- V-Ni-Ir compound VNi6Ir2 (C2/m, No. 12): r2SCAN occupation n_3d per V atom 3.9, occupied V 3d band center relative to the Fermi level -2.74 eV, occupation n_3d per Ni atom 8.8, occupied Ni 3d band center relative to the Fermi level -2.21 eV, occupation n_5d per Ir atom 8.0, occupied Ir 5d band center relative to the Fermi level -3.67 eV
- Ni(VO)2(PO4)2·4H2O (I4/m): r2SCAN+U occupation n_3p per P atom 1.0, barycentre of the filled part of the P 3p band referenced to the valence band edge Ev -6.48 eV, occupation n_2p per O atom 5.0, barycentre of the filled part of the O 2p band referenced to the valence band edge Ev -4.42 eV
- YSc2Pd4Al (R-3m): r2SCAN occupation n_4d per Y atom 2.0, occupied Y 4d band center relative to the Fermi level -2.22 eV, occupation n_3d per Sc atom 1.7, occupied Sc 3d band center relative to the Fermi level -2.41 eV, occupation n_4d per Pd atom 9.3, occupied Pd 4d band center relative to the Fermi level -3.59 eV
- Ba-Pd-Al compound Ba3Pd7Al2 (R-3m, No. 166): r2SCAN occupation n_5p per Ba atom 5.9, occupied Ba 5p band center relative to the Fermi level -13.89 eV, occupation n_4d per Pd atom 9.5, occupied Pd 4d band center relative to the Fermi level -3.05 eV, occupation n_3p per Al atom 2.2, occupied Al 3p band center relative to the Fermi level -3.38 eV
- Hg2TeBr3 (P2_1/c, No. 14): r2SCAN+rVV10 occupation n_5d per Hg atom 10, barycentre of the filled part of the Hg 5d band referenced to the valence band edge Ev -5.90 eV, occupation n_5s per Te atom 1.9, barycentre of the filled part of the Te 5s band referenced to the valence band edge Ev -10.85 eV, occupation n_5p per Te atom 4.1, barycentre of the filled part of the Te 5p band referenced to the valence band edge Ev -2.40 eV
- Ti2FeNiSb2 (titanium iron nickel antimonide) (R3m, No. 160): r2SCAN occupation n_5s per Sb atom 1.5, barycentre of the filled part of the Sb 5s band referenced to the valence band edge Ev -10.10 eV, occupation n_5p per Sb atom 3.8, barycentre of the filled part of the Sb 5p band referenced to the valence band edge Ev -3.59 eV
- IrPd2Sb6 (P-31m): r2SCAN occupation n_5p per Sb atom 3.2, occupied Sb 5p band center relative to the Fermi level -3.19 eV
- CdZnSn2Sb4 (I-4): r2SCAN+rVV10 occupation n_4d per Cd atom 10, barycentre of the filled part of the Cd 4d band referenced to the valence band edge Ev -8.83 eV, occupation n_3d per Zn atom 10, barycentre of the filled part of the Zn 3d band referenced to the valence band edge Ev -7.35 eV, occupation n_5s per Sn atom 1.4, barycentre of the filled part of the Sn 5s band referenced to the valence band edge Ev -8.07 eV
- Y-Sc-Cu compound YScCu2 (Amm2, No. 38): r2SCAN occupation n_4d per Y atom 2.3, occupied Y 4d band center relative to the Fermi level -2.00 eV, occupation n_3d per Sc atom 1.8, occupied Sc 3d band center relative to the Fermi level -1.64 eV, occupation n_3d per Cu atom 9.7, occupied Cu 3d band center relative to the Fermi level -3.48 eV
- Mg-Au-Bi compound Mg2Au2Bi (P4/mbm, No. 127): r2SCAN occupation n_5d per Au atom 9.8, occupied Au 5d band center relative to the Fermi level -5.06 eV, occupation n_6s per Bi atom 1.9, occupied Bi 6s band center relative to the Fermi level -11.24 eV, occupation n_6p per Bi atom 3.8, occupied Bi 6p band center relative to the Fermi level -3.37 eV
- Sr-Hg compound Sr3Hg2 (P4/mbm, No. 127): r2SCAN occupation n_5d per Hg atom 10, occupied Hg 5d band center relative to the Fermi level -7.66 eV
- Ca-Ni-Sn compound CaNiSn3 (Cmmm, No. 65): r2SCAN occupation n_3d per Ni atom 9.0, occupied Ni 3d band center relative to the Fermi level -1.95 eV, occupation n_5s per Sn atom 1.5, occupied Sn 5s band center relative to the Fermi level -7.56 eV, occupation n_5p per Sn atom 3.0, occupied Sn 5p band center relative to the Fermi level -2.90 eV
- NaBaRh4P4 (Cmmm): r2SCAN occupation n_5p per Ba atom 6.0, occupied Ba 5p band center relative to the Fermi level -14.01 eV, occupation n_4d per Rh atom 8.2, occupied Rh 4d band center relative to the Fermi level -3.99 eV, occupation n_3p per P atom 3.7, occupied P 3p band center relative to the Fermi level -4.56 eV
- La-Cu-In compound La4Cu3In (Pmm2, No. 25): r2SCAN occupation n_5s per In atom 1.2, occupied In 5s band center relative to the Fermi level -5.67 eV, occupation n_5p per In atom 2.3, occupied In 5p band center relative to the Fermi level -1.62 eV
- ordered Mg0.8Zn0.2Ag (P4/mmm, No. 123): r2SCAN occupation n_4d per Ag atom 9.9, occupied Ag 4d band center relative to the Fermi level -5.38 eV, occupation n_3d per Zn atom 10, occupied Zn 3d band center relative to the Fermi level -7.77 eV
- KLaPo2 (R-3m, No. 166): r2SCAN+rVV10 occupation n_3p per K atom 6.0, barycentre of the filled part of the K 3p band referenced to the valence band edge Ev -13.76 eV, occupation n_5d per La atom 1.8, barycentre of the filled part of the La 5d band referenced to the valence band edge Ev -1.74 eV, occupation n_4f per La atom 0.2, barycentre of the filled part of the La 4f band referenced to the valence band edge Ev -0.73 eV
- Y-Ta-Ir-Ga compound Y2TaIr4Ga3 (P-4m2, No. 115): r2SCAN occupation n_4s per Ga atom 1.1, occupied Ga 4s band center relative to the Fermi level -7.40 eV, occupation n_4p per Ga atom 2.4, occupied Ga 4p band center relative to the Fermi level -3.45 eV
- Sr4NiCoFe2O12 (Cm): r2SCAN+U occupation n_3d per Ni atom 8.0, occupied Ni 3d band center relative to the Fermi level -3.71 eV, occupation n_3d per Co atom 6.8, occupied Co 3d band center relative to the Fermi level -4.98 eV, occupation n_3d per Fe atom 5.6, occupied Fe 3d band center relative to the Fermi level -5.77 eV
- Pb2Cu3O2(NO3)2(SeO3)2 (Cmc2_1, No. 36): r2SCAN+U+rVV10 occupation n_6s per Pb atom 1.9, barycentre of the filled part of the Pb 6s band referenced to the valence band edge Ev -5.14 eV, occupation n_6p per Pb atom 0.9, barycentre of the filled part of the Pb 6p band referenced to the valence band edge Ev -3.77 eV, occupation n_3d per Cu atom 9.2, barycentre of the filled part of the Cu 3d band referenced to the valence band edge Ev -3.59 eV
- Sr-Ir-Sn compound SrIrSn2 (P2_1/m, No. 11): r2SCAN occupation n_5d per Ir atom 8.3, occupied Ir 5d band center relative to the Fermi level -2.47 eV, occupation n_5s per Sn atom 1.5, occupied Sn 5s band center relative to the Fermi level -7.68 eV, occupation n_5p per Sn atom 2.9, occupied Sn 5p band center relative to the Fermi level -2.88 eV
- Ti4GaSi7 (titanium gallium silicide) (I-4m2, No. 119): r2SCAN occupation n_3p per Si atom 2.8, occupied Si 3p band center relative to the Fermi level -4.21 eV
- Zn-Ga-Al compound Zn3GaAl3 (P6_3/m, No. 176): r2SCAN occupation n_3d per Zn atom 10, occupied Zn 3d band center relative to the Fermi level -7.99 eV, occupation n_4s per Ga atom 1.2, occupied Ga 4s band center relative to the Fermi level -5.93 eV, occupation n_4p per Ga atom 2.3, occupied Ga 4p band center relative to the Fermi level -4.71 eV
- CrTi(PO4)3 (P1, No. 1): r2SCAN+U occupation n_2p per O atom 4.9, barycentre of the filled part of the O 2p band referenced to the valence band edge Ev -3.08 eV
- FeCoGaGe (iron cobalt gallium germanide) (F-43m, No. 216): r2SCAN occupation n_3d per Fe atom 7.0, occupied Fe 3d band center relative to the Fermi level -2.03 eV, occupation n_3d per Co atom 8.1, occupied Co 3d band center relative to the Fermi level -1.88 eV, occupation n_4s per Ga atom 1.1, occupied Ga 4s band center relative to the Fermi level -7.88 eV